Calculations on the silicon-iron pair (Si_Ga–Fe_Ga) in β-Ga2O3 (most stable geometry for each charge state) with DD-r²SCAN (remark: the supercell may bias an open shell's anisotropy; not checked against measurements) yield an algebraically smallest eigenvalue of P_ij, the elastic dipole tensor, in the 0 charge state (positive if the crystal expands) of -2.1 eV, a middle principal value of the elastic dipole tensor P_ij at q = 0 (positive = expands the crystal) of 0.7 eV and an elastic dipole tensor, max. principal value (q = 0, > 0 for expansion) of 2.6 eV.
With HSE06, we obtain for Ti-substituted Hf0.25Zr0.75O2 (monoclinic, P21/c) with a Ti cation fraction of 3.12% (no applied stress, one SQS realization with cell contents Zr24Hf7TiO64) (remark: not checked against measurements) a shortest cell edge in the pseudocubic setting of 5.135 angstrom, an intermediate pseudocubic lattice parameter of 5.181 angstrom and a longest pseudocubic lattice parameter of 5.314 angstrom.
With HSE06 on r²SCAN geometries, we obtain for an O atom (bonded to 2 In, 1 Ga and 1 Zn; 3.43 Å from the defect) at an O vacancy (charge +2; the missing O was bonded to 4 In; nearest metals In at 2.3 Å, In at 2.4 Å, In at 2.5 Å, In at 2.6 Å and Ga at 3.5 Å) in amorphous mixed oxide of indium, gallium and zinc in the atomic proportions 3:1:2 (remark: such values missed their lab check; a learned potential made the glass) a ¹⁷O quadrupolar coupling constant C_Q of 2.61 MHz.
Calculations on the nitrogen-chlorine pair (N_C–Cl_C) in 4H-SiC (4H polytype, charge -1, spin 1/2, on the hexagonal site of C and the hexagonal site of C, about C1 symmetry, nucleus: C with 4 Si at 1.88 to 1.89 Å, 4.42 Å from the atom with the most spin) with DD-PBE0 on HSE06 geometries yield an isotropic HFCC for ¹³C of 23.9 MHz, a b(¹³C) (where A∥ = a + 2b) of 1.43 MHz and a ∫(ρ↑ − ρ↓) dV over the atom's Voronoi cell of 0.016 electrons.
Calculations on interstitial As in zinc-blende GaP (space group F-43m) (charge -1, no free-carrier scattering) with PBEsol (partly with r²SCAN force constants) + T-matrix and Boltzmann transport (remark: the same calculation in r2SCAN missed its lab check on dopants that give free carriers; the defect's scattering is probably a little low; rough, as it's largely extrapolated to long waves; from a small supercell, whose images affect the defect strongly) yield a lattice thermal conductivity at 300 K for a defect concentration of 1 × 10²¹ cm⁻³ of 7.10 W/m-K.
With LDA, we obtain for polar orthorhombic (Pca21) ZrO2 with Mg on 3.12% of the cation sites, compensating vacancies on 1.56% of the O sites and uncompensated vacancies on 3.12% of the O sites (stress-free, one quasi-random Zr31MgO61 cell, uniform polarization reversal with oxygen crossing the cation planes, through Pbcm) (remark: the same calculation in r2SCAN+rVV10 missed its lab check; real films switch at far lower fields) an intrinsic E_c from the steepest slope of the path (forward) of 12.6 MV/cm and an E_c,int from the path's maximum slope, backward direction of 11.8 MV/cm.
Calculations on the reaction InMe3 → InMe2* + Me* (dissociative adsorption) on clean (001) facet of monoclinic WO3 (in-plane supercell area 1.08 nm²) with rev-vdW-DF2//r²SCAN+rVV10 (remark: r2SCAN+rVV10 missed its lab check on barriers; a higher saddle may lie on the way; a lower path may exist; the saddle covers only a later part of the step; the saddle covers only part of the step) yield a reverse reaction barrier of 0.00 eV.
Calculations on the second transition state in the aqueous cleavage of the Si-F bond of Si(OH)3-F by water (6 further explicit waters, in pure water, associative path; at this point: H transfer) with ωB97M-V/SMD//B3LYP-D4 yield a Wiberg bond index (WBI) for the Si-F bond to the departing group of 0.49, an IAO partial charge of the central Si of 1.93 e and an IAO charge on the leaving F of -0.66 e.
Calculations on the vacancy-antimony pair (V_Sn–Sb_Sn) in rutile SnO2 (space group P42/mnm, No. 136) (most stable geometry for each charge state) with HSE06 (remark: the supercell may bias an open shell's anisotropy; not checked against measurements) yield a strain derivative of the defect formation energy, dE_f/dε, for biaxial tension in the (001) plane, q = -2, E_F at the VBM of -127 meV/%, a minimum ∂E_form/∂ε over orientations, uniaxial tension along [100] with lateral relaxation, charge state -2, Fermi level at E_v of -35 meV/% and a formation energy change per unit tensile strain under [100] uniaxial stress, highest value over orientations, q = -2, E_F at the valence band maximum of -18 meV/%.
Calculations on an In atom (bonded to 5 O at 2.09 to 2.17 Å) in amorphous In-Ga oxide (In:Ga = 3:1) (defect-free, quenched sample 7) with HSE06 on r²SCAN geometries (remark: such values missed their lab check, which had only other elements; a learned potential made the glass) yield a ¹¹⁵In NMR quadrupolar coupling parameter C_Q of 195 MHz.
Calculations on the O atom (of those within 4 Å) whose 1s level changes most at interstitial H (charge -1) in amorphous ternary oxide containing indium and zinc in a mole ratio of 2 to 1 with HSE06 ΔSCF on r²SCAN geometries (remark: not checked against measurements; a learned potential made the glass; some sites may ionize in a larger cell; some sites aren't minima in HSE06; some sites include a lasting rearrangement of the glass; most sites probably have a lower form) yield an O 1s XPS BE shift variability between sites (1 SD, n = 33) of 0.38 eV.
Calculations on the reaction AlH3(N(CH3)3)* → AlH3* + N(CH3)3* on Al/Ni-terminated NiAl(110) precovered with 1.2 iPr-amd per nm² (1.64 nm² cell, iPr-amd: N,N'-diisopropylacetamidinate) with RPBE//rev-vdW-DF2 (remark: only an estimate, as no saddle converged) yield an intrinsic activation energy of the surface step, from the adsorbed reactant of 0.60 eV and a TS energy vs. gas-phase reactant of 0.30 eV.
Calculations on a surface Al atom (bonded to 5 O, and to Cl of the adsorbate; 1.7 Å below the adsorbate-free surface's top heavy atom; one of 2 alike) beside intact adsorbed HfCl4 on hydroxylated (1-102) surface of α-Al2O3 with OH coverages of 4.1 nm⁻² (terminal) and 4.1 nm⁻² (bridging) (surface coverage 0.82 nm⁻²) with HSE06 ΔSCF on r²SCAN+rVV10 geometries (remark: its lab check passed, but had no case like this; a bond of the surface opens) yield an aluminum 2p3/2 core-electron binding energy shift (ΔCEBE) from the same level in the substrate of 0.09 eV.
Calculations on the aqueous equilibrium [Mn(H3SiO4)(H2O)5]⁺ ⇌ [Mn(H3SiO4)(OH)(H2O)4] + H⁺ (ligand, in any protonation state: silicate) with ωB97M-V/SMD//B3LYP-D4 with no outer waters and a literature proton hydration energy (remark: this method missed its lab check; the method's mean absolute error on like measurements is 4.1 log units) yield a −log₁₀ K_a (T = 25 °C) of 9.7 and a ΔG°_rxn(25 °C) of 55.2 kJ/mol.
Calculations on the aqueous conversion of [Zr(C2O4)(OH)(H2O)4]⁺ (pentagonal bipyramidal, singlet, ligand bound by 2 carboxyl O) to [Zr(C2O4)(OH)(H2O)5]⁺ (dodecahedral, singlet, ligand bound by 2 carboxyl O) (balanced by liquid water; ligand, in any protonation state: oxalate) with r²SCAN-D4/SMD//B3LYP-D4 with no outer waters (remark: not checked against measurements) yield a Gibbs energy change under standard-state conditions at 25 °C of 11.5 kJ/mol.
With harmonic transition-state theory on r²SCAN+rVV10//rev-vdW-DF2, we obtain for the reaction Al(CH3)2Cl* → Al(CH3)Cl* + CH3* on Al-terminated RuAl(100) precovered with 2.5 Me-amd per nm² (1.61 nm² cell, Me-amd: N,N'-dimethylacetamidinate) (remark: the same calculation in rev-vdW-DF2 missed its lab check on clean surfaces' barriers; the layer rearranges into a higher form than its reference, and a lower one may exist; any barrier to entering the layer is left out; may be too fast, as any rise to the separated fragments isn't counted) a log₁₀ of the reaction probability per gas-surface collision at 300 °C, without blocking by the layer of -1.6.